Simulation summary

Crystal & Symmetry & Case & Theory & Remark & Result \\
\hline
4H-SiC & P63mc & interstitial Fe, net spin 0 μB at charge +2 and 1 μB at charge +1, in a metastable form at charge +1 & r²SCAN & - & mass-weighted displacement ΔQ between the charge states (+2/+1) 0.82 amu^½ Å; largest displacement of an atom between the charge states (+2/+1) 0.06 Å \\
baddeleyite-type HfO2 & - & Mo_i, net spin 2 μB at charge +4 and 1 μB at charge +3 & DD-r2SCAN & the spin is unsure; an unsure charge correction & mass-weighted displacement ΔQ between the charge states (+4/+3) 1.95 amu^½ Å; largest displacement of an atom between the charge states (+4/+3) 0.08 Å \\
β-Si3N4 & P63/m, hexagonal & Ir_i, net spin 0 μB at charge -1 and 1 μB at charge -2 & HSE06 & one charge is never the lowest (negative U) & mass-weighted displacement ΔQ between the charge states (-1/-2) 9.06 amu^½ Å; largest displacement of an atom between the charge states (-1/-2) 0.55 Å \\
low quartz (SiO2) & - & Ga_Si-H_i complex, net spin 1 μB at charge -1 and 0 μB at charge -2, in a metastable form at charge -2 & r²SCAN & it has rearranged away from the named sites; one charge is never the lowest (negative U); the pair isn't bound at some charges & mass-weighted displacement ΔQ between the charge states (-1/-2) 7.84 amu^½ Å; largest displacement of an atom between the charge states (-1/-2) 0.57 Å \\
wurtzite GaN & P63mc, hexagonal & Ge_N, net spin 1 μB at charge +4 and 2 μB at charge +3, in a metastable form at charge +4 & HSE06 & it has rearranged away from the named sites; one charge is never the lowest (negative U); the same atoms are lower as another defect; the spin is unsure & mass-weighted displacement ΔQ between the charge states (+4/+3) 7.11 amu^½ Å; largest displacement of an atom between the charge states (+4/+3) 0.71 Å \\
diamond cubic Si & Fd-3m & Ge on Si's site next to a vacancy of Si, net spin 1 μB at charge -1 and 0 μB at charge -2, in a metastable form at charge -1 & DD-r2SCAN & - & mass-weighted displacement ΔQ between the charge states (-1/-2) 6.06 amu^½ Å; largest displacement of an atom between the charge states (-1/-2) 0.74 Å \\